[r2SCAN+rVV10//rev-vdW-DF2] layer of Br atoms on the Al-terminated (110) facet of D0₂₃-type ZrAl₃, slab area 1.47 × 10⁻¹⁴ cm² per cell (remark: not checked against measurements): mean energy of formation per adsorbate from Br₂(g) at 0.7 per nm² = -2.54 eV, mean energy of formation per adsorbate from Br₂(g) at 2.7 per nm² = -2.44 eV, mean energy of formation per adsorbate from Br₂(g) at 4.1 per nm² = -2.33 eV, mean energy of formation per adsorbate from Br₂(g) at 5.4 per nm² = -2.23 eV, mean energy of formation per adsorbate from Br₂(g) at 6.8 per nm² = -2.16 eV, mean energy of formation per adsorbate from Br₂(g) at 8.2 per nm² = -2.04 eV